Simulation summary

Within PET-MAD-S 1.6 (machine-learned potential), CaO5Sr4 (space group C2/m, No. 12) is found to have a lowest zone-center optical phonon frequency (negative if imaginary) of 105.5 cm-1.